Calculated properties

β-N₄Si₃ (space group No. 176) (+1% uniaxial deformation along [0001]) was studied in PET-OMat-S (machine-learned potential), where its total energy per atom referenced to zero strain equals 1.537 meV per atom and its uniaxial normal stress (compression negative) equals 4.584 GPa.
Within PET-OMat-S (machine-learned potential), In3Ga2As5 (space group R3m) (+1.6% biaxial strain in the (11-20) plane) is found to have a total energy per atom referenced to zero strain of 4.531 meV per atom and a mean biaxial stress (tension positive) of 1.643 GPa.